Computed values

Within r²SCAN+rVV10, a full inhibitor layer of trimethoxy(propyl)silane (bound by Si(nPr)(OMe)3 + H* → SiC5H13O2* + CH4O) on amorphous SiO2 with 4.1 OH/nm² (1.45 nm² surface unit cell, packing density 2.8 molecules/nm²) (remark: one patch of a glass that a learned potential made; the slab has a lower form; this layer may not form) is found to have a highest occupied level of the slab relative to vacuum of -6.47 eV and a LUMO energy of the slab relative to the vacuum level of -1.16 eV.